DFT results

* Cu2 Na2 Se4 Zr1 (space group C2/m): HSE06 formation energy -1.1 eV/atom
* Cu1 In1 Ni1 (space group Amm2): rVV10 volume 17 Å³ per atom
* Nb2Si3C5 (space group P3m1): r2SCAN volume 12 Å³ per atom
* Br4 Cl2 In1 Rb1 Sn1 (space group C2): PBEsol orientationally averaged electronic relative permittivity εr,∞ 3.417, directionally averaged long-wavelength refractive index 1.849